Simulation summary

Within SevenNet-l3i5 (machine-learned potential), a neutral Ba vacancy in BaRh2AsP (space group I4mm) (25-atom cell, from the pure elements) is found to have an E_f of 1.66 eV.
Within PBEsol, the (101) surface of PdPb2 (space group I4/mcm) (11.1 Å film) is found to have an electronic DOS in a window of about ±0.2 eV centered on the Fermi energy of 0.476 states/eV per atom.
The point defect Cd_S⁰ in CdZnS2 (space group P-4m2) (relative to the pure elements, supercell of 32 atoms) was studied in PBE, where its E_f equals 3.95 eV.
Within r²SCAN+rVV10, GeBiSbTe4 (space group R3m) (remark: doubtful: it includes the strain energy of another functional's geometry) is found to have an enthalpy of formation of -0.14 eV per atom.
Within PBE0@PBE, the (11-20) surface of Mg2CdZnO4 (space group P3m1) (4.9 Å film) is found to have a VBM depth below vacuum of 7.25 eV.
Within PBEsol, the point defect Si_As (site 3 of 3) in Ga2Al2As3P (space group Pm) (Si doping level: 8.33%) is found to have a unit-cell parameter a of 6.554 angstrom, a b lattice parameter of 3.933 angstrom, a cell parameter along the c axis of 6.864 angstrom, an average bond length at the dopant site (4 nearest neighbors) of 2.400 angstrom and a relative variation of the volume per atom of -0.123 %.
Within PBE+D3(BJ), an isolated sheet of WMoS2Se2 (space group Cm) (2 ML) (remark: doubtful) is found to have an EA of 4.03 eV.
Within PBE, the point defect Sc_Ti (site 1 of 4) in Zr3Ti4PdSi8 (space group Pm) (Sc doping level: 12.5%) is found to have a unit-cell parameter a of 8.531 angstrom, a b lattice parameter of 3.707 angstrom, a cell parameter along the c axis of 8.596 angstrom, an average bond length at the dopant site (7 nearest neighbors) of 2.732 angstrom and a relative variation of the volume per atom of 1.095 %.
Within PBEsol, the (001) face of manganese diselenide (MnSe2) (space group Pa-3) (8.7 Å thick layer) (remark: not the ground state) is found to have a magnetization M of 0.74 μB/atom.
Within r²SCAN, the tetragonal germanium arsenide(100) surface (13.1 Å thick layer) is found to have an electronic DOS in a window of about ±0.2 eV centered on the Fermi energy of 0.433 states/eV per atom.
Within PBEsol, niobium arsenide (NbAs) (space group I4_1md) is found to have an enthalpy of formation of -0.74 eV per atom.
Within PBEsol, CuZnCdScS4 (space group I-4) (remark: doubtful) is found to have an electron effective mass of 0.34 m0.
Within PBE, a sheet of SnGeBi2Sb2Te8 is found to have a calculated VBM–CBM gap of 0.59 eV.
Within PBE, the point defect H_i⁰ in FeNiF4 (space group Cmmm) (24-atom supercell) is found to have a displacement d_max of the most displaced host atom of 0.539 angstrom.
the L12-ordered Fe3Pt(111) surface (8.5 Å thick layer) was studied in PBE (remark: doubtful: it includes the strain energy of another functional's geometry), where its E_surf equals 1.85 J/m2.
The point defect Vac_Ge⁰ in a sheet of GeSb2Se2Te2 (28-atom supercell) was studied in optB88-vdW (remark: doubtful), where its EA equals 5.38 eV.